Simulation summary

HfZrAu4Cu2Zn4 [C2/m, #12] by hybrid DFT (HSE06) → theoretical Eg 0.0 eV
Cu2CdGeSeTe3 [Cm, #8], -0.75% biaxial strain parallel to (001) by DFT (r2SCAN) → a-axis lattice constant 8.529 Å, lattice parameter b 8.548 Å, c-axis length 7.273 Å, ρ_calc 5.939 g/cm³, avg. NN distance rNN 2.508 Å, shortest bond length from Te to its first coordination sphere 2.559 Å
α-GeTe [R3m, #160], +3% uniaxial deformation along [11-20], cell otherwise fixed by TPSSh → theoretical Eg (direct) 1.170 eV
Ni3C [R-3c] by DFT (PBEsol) → resistivity ρ at 300 K 26 micro-ohm cm